Computed values

HISS gives an O vacancy with added H near the interface of amorphous Al2O3 on bixbyite In2O3(001) (7.3 Å into the bixbyite In2O3 from interface 1) (remark: one site in one model; one charge is only metastable; the passivant doesn't stay bonded at the defect; its depth differs with its charge; the same calculation in HSE06 missed its lab check) a (+3/+2) charge-transition level measured from the valence-band top of bixbyite In2O3 of 3.87 eV.